Simulation summary

With r²SCAN on r²SCAN+rVV10 geometries, we obtain for a free-standing (-111) slab of monoclinic (P21/c) Hf0.5Zr0.5O2 with 6 cation layers (Hf and Zr in alternate planes, with 2 H2O taken up on each face, doped with 1 La for Hf and 1 interstitial H per 44 Å² cell, dopants in the second cation layer at the face with the higher vacuum level before doping) (remark: not checked against measurements) an energy of solution of hexagonal La2O3 with uptake of H2O and formation of monoclinic HfO2 of 0.858 eV per La.

With one-shot HSE06 on r²SCAN+rVV10 orbitals and geometries, we obtain for a free-standing ZrO2 slab (parent phase: polar orthorhombic Pca21, orientation: (001), cation layers: 6) (c-axis polar slab, 1×2 periodicity, 2 × (OH⁻ on the positive, H⁺ on the negative face), 1 La_Zr and 1 F_O per 53 Å² cell, dopants in the top cation layer of the P− surface) (remark: not checked against measurements) an E_sol(La), hexagonal La2O3 and HF consumed, monoclinic ZrO2 and H2O released of -2.585 eV per La.